Simulation summary

TASK predicts that interstitial O near the SiO₂/Si₀.₅Ge₀.₅(001) interface, with Si₀.₅Ge₀.₅ strained to match Si (Si₀.₅Ge₀.₅, 0.1 Å from interface 1, bonding to Si: 2 at charge 0, 2 at charge -2) (remark: one site in one model; shallow levels aren't counted) has a stable charge state q for EF anywhere in the Si₀.₅Ge₀.₅ band gap of 0.00 e.